First-principles data

Crystal & System & Method & Al-O internuclear distance for the bond formed in going from reactants to products [angstrom] & Al-O MBO (bond formed on reaction) \\
\hline
initial complex of HfH2(CH3O)2 with AlH3 on the gas-phase ligand-exchange pathway to HfH3(CH3O) + AlH2(CH3O) & singlet & ωB97X-D3(BJ) & 4.06 & 0.00 \\